Computed values

| Crystal | Symmetry | Case | Functional | γ_surf [J/m^2] |
|---|---|---|---|---|
| Hf3IrN | Cmcm | (130) surface | r2SCAN | 1.96 |
| LiMgAlSe3 | Cm | (111)-oriented surface | r2SCAN | 0.53 |
| YSbSe3 | Pnma | (100)-oriented surface | r2SCAN+rVV10 | 0.38 |
| CaVO2 | R-3m | (10-14)-oriented surface | r2SCAN | 1.03 |
| Sc3AsS2 | Immm | (103)-oriented surface | r2SCAN | 0.65 |
| AgCuZnGeTe4 | I-4 | (110) surface | r2SCAN+rVV10 | 0.49 |
| BaMgTe2 | Pnma | (103)-oriented surface | r2SCAN | 0.40 |
| AlTaO4 | C2/m | (110) surface | r2SCAN+rVV10 | 1.23 |
| CrB-type niobium monoboride | - | (001)-oriented surface | r2SCAN | 3.31 |
| Hf3Rh4 | R-3 | (14-50)-oriented surface | r2SCAN | 1.93 |
| Th5Ge3 | P63/mcm | (10-12) surface | r2SCAN+rVV10 | 1.40 |
| LaPd2Cu | Pnma | (110)-oriented surface | r2SCAN | 1.19 |